DFT results

compound & space group & functional & result \\
\hline
MgPd4Ag3 & I4/mmm & r2SCAN meta-GGA & Pd 4d projected DOS at the Fermi level (states/eV per Pd atom) 0.35; Ag 4d projected DOS at the Fermi level (states/eV per Ag atom) 0.051 \\
Ba2PrRuO6 & C2/m & r2SCAN meta-GGA & total mag. moment w/o 4f contribution 0.00 μB per formula unit \\
Cs6HBr2Cl3 & C2/m & r2SCAN+SOC & hole-band spin splitting 0.00 meV; valence-band spin-splitting coefficient α 0.00 eV Å; energy separation of the spin-split conduction bands 0.00 meV; conduction band spin splitting parameter α_c 0.00 eV Å \\
La2Ag2GeSi & P-6m2 & r2SCAN meta-GGA & average partial charge on lanthanum by Bader partitioning 1.59 e; average partial charge on silver by Bader partitioning -0.60 e; average partial charge on germanium by Bader partitioning -1.02 e; average partial charge on silicon by Bader partitioning -0.98 e \\
Y5TeS4 & C2/m & r2SCAN meta-GGA & plasma frequency 4.15 eV; rms Fermi velocity ⟨v_F²⟩^(1/2) 5.84 ×10⁵ m/s; resistivity–mean free path product (ρλ) 17.7 ×10⁻¹⁶ Ω m²; lowest free-carrier plasma energy 3.41 eV; ω_p,max 4.55 eV; ρ × λ (best axis) 15.2 ×10⁻¹⁶ Ω m² \\
TlAlVF6 & Imma & r2SCAN+U & largest sphere-integrated spin magnetic moment 2.26 μ_B; average spin splitting in the highest 1 eV of occupied states 0.007 eV; mean spin splitting ⟨ΔE_s⟩ of the empty bands (lowest 1 eV) 0.006 eV; min E(other magnetic orders) − min E(altermagnetic orders) 0.0 meV per magnetic atom \\
RbKUS4 & Cmcm & r2SCAN+rVV10 & average partial charge on rubidium by Bader partitioning 0.84 e; average partial charge on potassium by Bader partitioning 0.86 e; average partial charge on uranium by Bader partitioning 2.15 e; average partial charge on sulfur by Bader partitioning -0.96 e \\
BaAu3In4 & P4/mmm & r2SCAN meta-GGA & L* (CIELAB colour) 85; CIELAB a* 2; b* value 5; C* value in CIELAB color space 5 \\